At the B3LYP level, geikielite (MgTiO$_{3}$) shows a unit cell dimension a of 5.074 Å and a lattice parameter c of 13.994 Å. In experiments on it, a = 5.05, c = 13.93 Å (E2_2).
At the PBE0 level, europium iron garnet (Eu$_{3}$Fe$_{5}$O$_{12}$) shows a unit cell dimension a of 12.481 Å. Experiment gives Eu3Fe5O12 (Ia-3d) a = 12.498 Å (garnet).